An O atom (neighbours Ga at 1.84 Å (which has 3 O), Zn at 1.97 Å (4 O), In at 2.07 Å (5 O); 2.83 Å from the defect) at an O vacancy (charge +1; the missing O was bonded to 1 In, 1 Ga and 1 Zn; nearest metals Ga at 1.6 Å, Zn at 2.4 Å, In at 3.3 Å, Zn at 3.3 Å and Zn at 3.4 Å) in reduced-density amorphous InGaZnO4 (ρ = 5.24 g cm⁻³) was studied in LAK on r²SCAN geometries (remark: not checked against measurements; a learned potential made the glass; this form is never the stable one in HSE06), where its ¹⁷O a_iso equals -52.0 MHz, its smallest-magnitude principal value of the ¹⁷O hyperfine tensor equals -39.4 MHz, its ¹⁷O hyperfine tensor eigenvalue of second-largest magnitude equals -40.0 MHz and its ¹⁷O hyperfine principal value (largest in magnitude) equals -76.7 MHz. Si in place of one Ru atom in the top plane of the stepped Ru(10-15) surface was studied in BEEF-vdW on rescaled rev-vdW-DF2 geometries (remark: the same calculation in rev-vdW-DF2 missed its lab check on pure metals), where its substitution energy of Si for Ru relative to bulk Si and bulk Ru equals -1.98 eV and its segregation energy E_seg with respect to the same type of site at a depth of 3.9 Å (negative if this site is favoured) equals -1.51 eV. a random fcc Ag0.833Al0.167 solid solution was studied in r2SCAN meta-GGA, where its mean q_Bader(Ag) equals -0.19 e and its mean q_Bader(Al) equals 0.95 e. Within r²SCAN+rVV10, MoOCl4/α-cristobalite SiO2(101), single-silanol density 4.9 nm⁻² (adsorbed without dissociation, 0.61/nm²) is found to have a shortest bond from adsorbate Mo to surface O of 2.47 angstrom, a shortest O-H···Cl hydrogen bond length, from surface H to acceptor Cl of 2.45 angstrom, a largest change in Mo-Cl bond length on adsorption of 0.051 angstrom and a largest change in Mo-O bond length on adsorption of 0.000 angstrom. Within RPBE ΔSCF on r²SCAN+rVV10 geometries, a C atom (in C12H11Mo; bonded to H, 2 C and Mo, and to Mo of the surface; C-C 1.43 to 1.47 Å, C-Mo 2.47 Å, C-surface Mo 2.70 Å) of reacted Mo(C6H6)2 (split into C12H11Mo (on Mo) and H (on Mo)) on bare Mo(110) (coverage 0.89 per nm²) (remark: not checked against measurements; other products may be lower) is found to have a core-level C 1s binding-energy shift (relative to C bonded to H, 2 C and Mo in gaseous Mo(C6H6)2, after adding the adsorbate-free surface's work function) of -1.18 eV. Within DD-PBE0, Cl_O in amorphous In-Ga-Zn-O (In:Ga:Zn = 3:2:1) (O site with d(O–Ga) = 1.84 Å and d(O–In) = 2.08, 2.11 Å in the defect-free cell, ε_F at CBM, μ = ½E(Cl2) and ½E(O2)) (remark: a learned potential made the glass; not checked against measurements; one site in one model; the ion has left its site, so it's more like an interstitial near a neutral vacancy) is found to have a charged-state formation energy (q = -1) of 3.77 eV. Within transition-state theory on HSE06-D3(BJ)//r²SCAN+rVV10, the etch step (*Si)2(*SiH)Si(OH) + H2O(g) → (*Si)2Si(OH)2 + *SiH2 (H2O breaking the Si-Si dimer bond) on Si(100)-(2×1):H,OH in which every dimer carries one OH and one H and every OH sits on the same side of the row (surface area of 1.18 nm² per cell) (remark: r2SCAN+rVV10 missed its lab check on barriers) is found to have a log10 of the reaction rate per free site (s⁻¹) from the gas at 1 Torr and 25 °C of -13.2, a log10 of the reaction rate per free site (s⁻¹) from the gas at 1 Torr and 250 °C of -6.9, a log10 of the reaction rate per free site (s⁻¹) from the gas at 1 Torr and 600 °C of -3.4, a log10 of the rate constant (s⁻¹) from the adsorbed state at 25 °C of -12.1, a log10 of the rate constant (s⁻¹) from the adsorbed state at 250 °C of -1.8 and a log10 of the rate constant (s⁻¹) from the adsorbed state at 600 °C of 3.7. Within RPA+rSE@PBEsol//r²SCAN+rVV10, acetylacetone (enol) adsorbed on chlorinated monoclinic HfO2(-111), with 2.3 terminal Cl and 6.9 bridging Cl per nm² (coverage 0.76 per nm², intact) (remark: not checked against measurements) is found to have an adsorption energy (negative if bound) of -0.55 eV. Within r²SCAN+rVV10, the reaction [C2H3O2]* + Hf(NMe2)4 → NMe2* + [C2H3O2]Hf(NMe2)3 (Hf(NMe2)4 = tetrakis(dimethylamido)hafnium) at a full inhibitor layer of acetic acid (bound by AcOH + NH2* → C2H3O2* + NH3; 4.3 per nm²) on amorphous Si3N4 with 4.3 NH2 and 4.3 NH per nm² (1.16 nm² cell) (remark: not checked against measurements; an unconfirmed saddle; its edge-sharing tetrahedra may be unusually reactive; one patch of a glass that a learned potential made; the slab has a lower form) is found to have a transition-state energy referenced to the reactants at infinite separation of 0.72 eV and an activation energy E_a referenced to the adsorbed state of 1.59 eV. The O adatom on the (111) surface of copper (Cu) (Fm-3m) (hcp-hollow adsorption of O at a close-packed step (type B, triangular microfacet), binding to 1 Cu in the edge row and 2 in the terrace, O–O spacing 7.6 Å along the step, unreconstructed vicinal (332) with 11.7 Å terraces) was studied in DFT (PBEsol) (remark: not checked against measurements; on a coarse k-mesh; may be a saddle), where its relative energy ΔE with respect to the preferred site at the step equals 0.32 eV.